Calculated properties

With r2SCAN+rVV10, we obtain for (001)-oriented tetragonal P4mm PbTiO3 sandwiched between SrO-terminated SrRuO3(001) (bottom) and Ir(001) (top), with the electrodes shorted (17-cation-plane film with TiO2 terminations, cubic-perovskite SrRuO3 and fcc Ir matched to the film in-plane lattice, sharp interfaces, single domain, P pointing toward the bottom interface after spontaneously switching from the opposite state) (remark: not checked against measurements; carriers spilled into the film in r2SCAN+rVV10, so barriers and fields reflect a pinned band edge, not the interface) an out-of-plane electric field in the film (negative when opposite to the polarization) of -2.5 MV/cm. Calculations on a surface Hf atom (bonded to 5 O, and to F and Xe of the adsorbate; 1.0 Å below the adsorbate-free surface's top heavy atom) beside reacted XeF2 (split into Xe (on Hf) and 2 × F (on Hf)) on bare monoclinic HfO2(001) (coverage 0.95 per nm²) with r2SCAN+rVV10 (remark: the surface is metastable, as it has a lower form; other products may be lower) yield a shortest Hf–O bond length of 1.95 angstrom, a longest Hf–O bond length of 2.33 angstrom, a Hf(surface)-F(adsorbate) bond distance of 2.06 angstrom and a Hf(surface)-Xe(adsorbate) bond distance of 3.47 angstrom. Calculations on an Ir-on-Sc substitution in monoclinic ordered Sc0.125Al0.875N (Cm, monoclinic) (atomically ordered alloy) with r2SCAN with HSE06 band edges (remark: spin-orbit coupling matters here, and is left out; less sure for a partly filled d or f shell; the host's gap may be too narrow) yield an ε(-/2-) − Ev of 4.27 eV and an Ec − ε(-/2-) of 1.08 eV. With optB88-vdW//rev-vdW-DF2, we obtain for SiH2I adsorbed on Co/Si-terminated CoSi(100) precovered with 1.9 (EtCp) per nm² (1.56 nm² surface supercell) (remark: the same calculation in rev-vdW-DF2 missed its lab check on clean surfaces) a formation energy E_f with respect to gaseous SiH4, HI and H2 of -2.67 eV. Calculations on W(110) surface under thermal ALD of W with W(CO)6, O2 and CH3OH supplied in turn (doses: 10 Pa for 2 s then 100 Pa for 10 s then 100 Pa for 10 s, with 5 s purges) with a mean-field microkinetic model on r2SCAN+rVV10//rev-vdW-DF2 (worse than guessing on published processes) (remark: this model missed its lab check; the model has no sink for the precursor's carbon, so any that stays limits growth; no sign that the precursor is stable; saturation is unsure, as dense layers rebuild the surface) yield a highest temperature of the ALD window, scanned from 50 to 400 °C of 400 °C. With DFT-HSE06, we obtain for an adatom of Li on free-standing monolayer 1T-HfS2 (remark: a shallow level, mostly set by the cell's size; depends on the cell's size; such values missed their lab check) an ε(+/0) − Ev of 1.92 eV, a donor ionization energy (+/0) of 0.27 eV and a (+1/0) charge transition level relative to the vacuum level of -5.14 eV. With HISS, we obtain for a Fe-on-Ge substitution in tetragonal germanium dioxide (net magnetization 3 μB (q = +1), 2 μB (q = 0)) a total mass-weighted distortion ΔQ (+1/0) of 1.05 amu^½ Å and a maximum atomic displacement between charge states +1 and 0 of 0.05 angstrom. With r2SCAN+rVV10, we obtain for the band of the O-H stretch of hydrogen-bonded OH bonded to two Al (the higher in wavenumber of 2 such; one mode per cell) at the reacting site before the step O-SiMe3* + ZnEt2 → O-ZnEt* + SiMe3Et (earlier: SiMe3(NMe2) binds at O-H and loses NMe2 as HNMe2) on hydroxyl-terminated α-Al2O3(0001) (15.3 μ-OH/nm²) (1.4 nm² supercell) an avg. bond length (stretching bonds) of 0.956 angstrom, a longitudinal Cartesian force constant between the bonded atoms of 50.2 eV/Å² and a H···C hydrogen-bond length of 2.00 angstrom.